PBEsol on r2SCAN+rVV10 geometries predicts that a free-standing (100) film of 8 cation layers cut from tetragonal (P42/nmc) ZrO2 (indexed on a 3.6 × 3.6 × 5.2 Å cell, with 1 × (O replaced by 2 Cl) on each face per 37 Å² cell) (remark: not checked against measurements) has a surface formation energy (mean of both faces, relative to the crystal and free HCl and H2O at 0 K) of 0.47 J/m², an energy with respect to the bulk monoclinic (P21/c) phase and isolated HCl and H2O molecules at 0 K of 216.3 meV per cation, an energy of the parent bulk crystal relative to the bulk monoclinic (P21/c) phase of 78.7 meV per cation and an abs. face-to-face vacuum-level offset of 0.02 eV.